Simulation summary

PBEsol on r2SCAN+rVV10 geometries run on (100)-oriented freestanding β-Ga₂O₃ (C2/m) film 6 cation layers thick, indexed on a 12.2 × 3.0 × 5.8 Å cell, 2×1 cell, bare, doped with 2 N for O and 1 O vacancy per 35 Å² cell, dopants in the outermost cation layer (remark: the same calculation in r2SCAN+rVV10 missed its lab check) finished: ΔE_seg referenced to the centre of the slab (negative favours segregation) = 0.053 eV per N